Compound & Symmetry & Case & Functional & Remark & Result \\
\hline
α-Al2O3 & R-3c & Mg on Al's site next to interstitial H, net spin 1 μB at charge -1 and 0 μB at charge -2, in a metastable form at charge -1 & r2SCAN & one charge is never the lowest (negative U); the pair isn't bound at some charges; such barriers missed their lab check, and real ones can be far lower & classical capture barrier from the configuration-coordinate curves (electron capture at charge -1) 0.01 eV; Marcus capture barrier (electron capture at charge -1) 0.00 eV; Marcus capture barrier (hole capture at charge -2) 0.47 eV \\
acetylacetone (enol) adsorbed on Si(111), with one F on each top Si atom & - & molecularly adsorbed at 0.87 per nm² & RPBE-D3//r²SCAN+rVV10 & not checked against measurements; an idealized termination & adsorption energy (negative if bound) -0.21 eV \\